Computed values

Within PBEsol, Ni3GeSi2 [P2_1/m, #11] is found to have a volume of 11.8 Å³ per atom.
Na2Cu2CrTe4 [C2/m, #12] was studied in r2SCAN+rVV10, where its volume equals 24.0 Å³ per atom.